Calculated properties

PBE predicts that a sheet of CrNbS4 (Cm) (1 layer) has a mean density of states in a window of roughly ±0.2 eV centred on EF of 0.352 states/eV per atom, a spin polarization P close to the Fermi level of -84.18 % and a max. atomic spin moment ms of 1.053 Bohr magnetons.
LDA predicts that the (001) Co₂Al₅ surface (#12) (11.9 Å film) has a mean density of states in a window of roughly ±0.2 eV centred on EF of 0.485 states/eV per atom.